Simulation summary

Calculations on NaHf3Zr6Al6C12Bi2 (P-3m1) with r²SCAN, for its lowest face yield a surface energy γ of 0.28 J/m² and a work function of 3.81 eV.